First-principles data

According to HSE06@PBE, HgMg5Te6 in Cm has a calculated E_gap of 2.37 eV.
According to rVV10, orthorhombic TiSnSe4 in Pmn21, #31 has a calculated E_gap of 0.00 eV.
At the r2SCAN+rVV10 level, tetragonal Pt2NCl in P42, #77 shows a calculated E_gap of 0.00 eV.
At the PBE level, Mn2FeCo in Pmmm (+1.5% biaxial strain in the (001) plane, other dimensions held) shows a calculated E_gap of 0.00 eV.
At the LDA level, hexagonal LiAg2CuSe2 in P-6m2, #187 shows a calculated E_gap of 0.00 eV.
At the HSE06 level, rock-salt tin telluride in Fm-3m, #225 shows a calculated E_gap of 0.27 eV. As measured, it has a band gap of 0.3 eV (rock-salt, 0 K, direct).
At the PBE level, tetragonal Fe3Ni2 in I4/mmm, #139 shows a calculated E_gap of 0.00 eV.
At the HSE06@PBE level, monoclinic HfZrSnGeO8 in Pm, #6 (-1.5% uniaxial strain along [001], other dimensions held) shows a calculated E_gap of 4.01 eV.
At the PBE level, orthorhombic ZrTiSi4 in F222, #22 (+2.4% biaxial strain in the (001) plane, other dimensions held) shows a calculated E_gap of 0.00 eV.
According to LDA, tetragonal PtCu3 in P4/mmm, #123 has a calculated E_gap of 0.00 eV. As measured, PtCu3 (disordered fcc (A1), Fm-3m) has a band gap of 0 eV (metallic, no gap).
At the LDA level, V4Ni4PbSi3 in P-43m shows a calculated E_gap of 0.00 eV.
According to HSE06@PBE, Zn3SSe2 in Cmc21 (-4.5% biaxial strain in the (100) plane, other dimensions held) has a calculated E_gap of 3.10 eV.